Crystal & Symmetry & System & Theory & Remark & Result \\
\hline
alpha-quartz SiO$_{2}$ & P3$_{2}$21 & complex formed by carbon replacing silicon and germanium replacing silicon, charge -1, spin 1/2, about C1 symmetry, nucleus: Si with 4 O at 1.58 to 1.63 Å, 3.25 Å from the atom with the most spin & HSE06 & this charge is never the stable one & net spin on the atom (in its Voronoi cell) 0.006 electrons; net s spin on the atom (in its PAW sphere) 0.003 electrons; net p spin on the atom (in its PAW sphere) 0.003 electrons \\
gas-phase dissociative ionization e⁻ + WF5(NEt2) → WF5 + NEt2⁺ (rearranged) + 2 e⁻ & - & - & B2GP-PLYP-D3(BJ)//ωB97X-D3(BJ) & not checked against measurements & thermochemical threshold energy at 0 K 8.46 eV \\